| Compound | Symmetry | Method | Remark | Formation energy [eV per atom] |
|---|---|---|---|---|
| Nb2PdPtGe2 | Pmc21 | PET-OMat-S (machine-learned potential) | - | -0.53 |
| ordered TaMo0.5W0.5Se4 | Pm | rev-vdW-DF2 | - | -0.70 |
| Sr4SSe3 | P2/c | r2SCAN+D3(BJ)-ATM+SOC | doubtful: it includes the strain energy of another functional's geometry | -2.44 |
| ordered Cd0.875Hg0.125Se0.875Te0.125 | P3m1 | mBEEF | - | -0.60 |
| CuSn4 | Ccce | WC | doubtful: it includes the strain energy of another functional's geometry | -0.02 |
| MgPb2SnSe2S2 | P21/m | PET-OMat-S (machine-learned potential) | - | -0.68 |
| ZrW2MoS8 | Pmm2 | optB88-vdW | doubtful: it includes the strain energy of another functional's geometry | -1.16 |
| V2Mn3CoSi2 | R3m | PET-OMat-S (machine-learned potential) | - | -0.56 |
| PdPt2Zn2O8 | C2 | r²SCAN | - | -0.91 |
| Ca3Mg2Al | P4/mmm | PBEsol | - | -0.13 |
| BaTa2Se6 | C2/m | PBEsol | - | -0.85 |
| Y2LuScS6 | C2/m | LDA | - | -2.23 |
| Ti5PdSb2 | I4/mcm | HSE06 | doubtful: it includes the strain energy of another functional's geometry | -0.55 |
| CrIrAl2 | Fm-3m | PET-OMat-S (machine-learned potential) | - | -0.55 |
| Mg2Pt5AsP | P4mm | LDA | doubtful: it includes the strain energy of another functional's geometry | -0.57 |
| Ta3Zr3GaBi2 | P-62m | vdW-DF3-opt2 | doubtful: it includes the strain energy of another functional's geometry | -0.14 |